With PET-OMat-S (machine-learned potential), we obtain for Al4 Bi4 Ga1 In1 P2 (Cm) a formation energy of -0.07 eV/atom.